lithium indium oxide (space group P4/nmm), neutral Li-on-In antisite (LiIn), +1.5% biaxial epitaxial strain on (001) (ordered-phase indexing), 32-atom simulation cell by PBEsol+D3 → net magnetic moment of the simulation cell (spin only) 2 μB, largest atomic spin magnetic moment 0.717 μB
Cu2S, (001) film, about 8 Å thick, with Ag for the outermost Cu by r2SCAN → E_vac − E_VBM 3.88 eV
InAlN2 (space group Cm), neutral H interstitial, under +1% of biaxial strain in the (10-10) plane (on the ordered crystal's own axes), 32-atom cell, from the pure elements by PBEsol → E_f 1.29 eV
Bi2Te3 (space group R-3m), sheet, 3 layers by HSE06@PBE → CBM depth below vacuum 4.29 eV; vs experiment: Bi2Te3 (R-3m): electron affinity = 5.2 eV
ordered In0.75Ga0.25S (space group Pm) by r²SCAN+D3(BJ) → hole eff. mass (directional harmonic avg.) 0.376 m0
ordered GaTe0.5Se0.5 (space group R3m), two-dimensional (2D) nanosheet, 1 layer thick by PET-MAD-S 1.6+D3(BJ) (machine-learned potential) → enthalpy of formation -0.48 eV atom⁻¹
rock-salt hafnium carbide, (001) surface, 18.6 Å thick film by MACE-MPA-0 (machine-learned potential) → surface energy σ 2.01 J/m²; vs experiment: HfC (phase not stated): mean surface energy = 2.13 J/m² (1723 K, multiphase equilibrium)
Ni1 Ru3 Si8 (space group Pm-3m) by PET-OMat-S (machine-learned potential) → Hill-averaged shear modulus GH 50.83 GPa, Young's modulus E in the Hill approximation 137.9 GPa, highest Gamma-point phonon wavenumber of the calculated cell 364.4 cm^-1, ΔE_mix vs. Fm-3m NiSi2 and Fm-3m RuSi2 -19.09 meV/atom
TaCo2Ag (space group Fm-3m), (110) surface, 6.4 Å film by PET-OMat-S (machine-learned potential) → surface energy σ 1.90 J/m²
Na2HCl, (11-20) film, about 7 Å thick ({110} on the underlying cubic axes), with I for the outermost Cl by PBEsol → thickness d from the bottommost to the topmost atom 7.164 Å, substituent–host nearest-neighbor distance in the film 3.188 Å
wurtzite silicon carbide, (10-10) surface, 16.0 Å thick hydrogen-passivated film by PBE → calculated direct band gap 2.936 eV; vs experiment: bulk SiC (cubic, F-43m): smallest direct gap = 6.0 eV (300 K)
N4 O3 Sc1 Si3 Y1 (space group Cmm2) by MACE-MPA-0 (machine-learned potential) → highest Gamma-point phonon wavenumber of the calculated cell 1076 cm^-1
Al2NP (space group R3m), neutral N vacancy, 28-atom cell, from the pure elements by PBEsol (remark: doubtful) → E_f 3.52 eV
ordered WS1.5Se0.5 (space group P3m1), neutral O at an interstitial site (O_i), 24-atom supercell, elemental reference states by PBE (remark: doubtful: it includes the strain energy of another functional's geometry) → E_f 1.06 eV
As1 B1 Ca1 (space group C2/m), (010) surface, 3.6 Å thick film by r2SCAN (remark: doubtful: the cells may differ in a second way, such as a distortion that only some of them made, so their differences needn't come from the stated change) → surface energy σ 0.36 J/m²
epsilon-gallium selenide, two-dimensional (2D) nanosheet, 1 layer thick by HSE06@PBE → CBM depth below vacuum 3.44 eV; vs experiment: GaSe (phase not stated): electron affinity = 3.35 eV
Br2 Nb1 Se2 (space group P-1), two-dimensional (2D) nanosheet, 2 ML by PBEsol → E_vac − E_VBM 5.16 eV
half-Heusler MgCuSn, neutral B at an interstitial site (B_i), simulation box of 24 atoms by r2SCAN → DOS near EF (about ±0.4 eV) 0.285 states/eV per atom
Fe, (001) film, about 7 Å thick by PBE → magnetization M 2.66 μB/atom
As2 Ga2 In3 Sb3 (space group Cm), Se replacing As (SeAs) (next to 3 Ga and 1 In), substituted fraction x = 1/6 by PBEsol → calculated energy gap between occupied and unoccupied states 0.000 eV
Mg2 S3 Se3 Sn1 Zn3 (space group P31m), (10-10) surface, 6.0 Å thick film by PBE → mean nearest-neighbour (NN) spacing 2.407 Å, geometric slab thickness excluding atomic radii 4.980 Å, smallest interatomic separation 2.293 Å
indium antimonide, (10-10)-oriented film, ca. 12 Å thick, outermost antimony exchanged for arsenic by HSEsol → CBM depth below vacuum 4.15 eV
F6 In1 Li1 Tl2 (space group Fm-3m), Sn replacing In (SnIn), substituted fraction x = 1/4 by r2SCAN → net magnetic moment of the simulation cell (spin only) 1 μB, largest atomic spin magnetic moment 0.182 μB
In2 N5 Sc2 Y1 (space group C2/m), neutral In-on-Sc antisite (InSc), simulation box of 30 atoms by r2SCAN → calculated maximum bandgap in the neighbourhood of the Fermi energy 2.193 eV, calculated energy gap between occupied and unoccupied states 2.193 eV